Computed values

| compound | symmetry | case | method | remark | ω_max(Γ) [cm-1] |
|---|---|---|---|---|---|
| intermetallic IrNiCu2 | #99 | - | PET-OMat-S (machine-learned potential) | without LO-TO splitting | 254 |
| zinc metatitanate | #36 | under uniaxial strain of +1.5% in the [010] direction | GGA-PBEsol | without LO-TO splitting | 757 |
| MgZnS2 | I-42d | +2% uniaxial strain along [110] | HSE | without LO-TO splitting | 345 |
| PtBiTe (platinum bismuth telluride) | #31 | in the PtSbTe lattice | r²SCAN | without LO-TO splitting | 179 |